Calculated properties

| crystal | symmetry | system | functional | remark | result |
|---|---|---|---|---|---|
| cubic perovskite BaSiO3 | Pm-3m | - | rigid-ion Morse (force field) | - | shear modulus (VRH average) 76.89 GPa; VRH-averaged elastic modulus E 204.3 GPa; single-crystal elastic constant C11 219.6 GPa; single-crystal elastic constant C12 188.7 GPa; single-crystal elastic constant C44 188.7 GPa; ν_VRH 0.329 |
| Pb3Sn2SeTe4 | I4mm, no. 107 | external pressure of 3 GPa | DFT-PBEsol | - | V/N 29.8 Å³ per atom |
| Cs2AgYCl6 | Fm-3m, no. 225 | lattice parameters set to Cs2AgSbCl6 values | HSE06+BSE | - | binding energy Eb of the lowest-energy direct exciton 1.916 eV; E_opt (first bright exciton) 4.613 eV; index of refraction n at a wavelength of 589 nm accounting for electron-hole attraction 1.845 |
| ZrNb2Pd3Zn6 | Imm2, no. 44 | - | DFT-r2SCAN | - | lowest zone-center optical phonon frequency (negative if imaginary) 40.12 cm-1 |
| YZrNb2Ge2 | P4mm, no. 99 | - | SCAN | - | density of states N(E) averaged over approximately EF ± 0.2 eV 0.695 states/eV per atom |
| Ga2In4N3As3 | Pmm2, no. 25 | - | DFT-HSE06 | without LO-TO splitting | highest optical phonon frequency at Γ 494 cm-1 |
| Cu2HgSnTeSe3 | Cm, no. 8 | - | DFT-HSE06 | - | calculated Eg (direct) 0.254 eV |
| ZrTa7 | P4/mmm | - | SOGGA | - | V/N 18.0 Å³ per atom |